DFT results

Er3CSe2 [Immm] was studied in GGA-PBEsol, where its 300 K nanowire resistivity for a square cross section 8 nm on a side equals 60.7 μΩ-cm. Within r²SCAN, a (211)-oriented Heusler Cu₂MnSn surface is found to have a workfunction of 4.32 eV.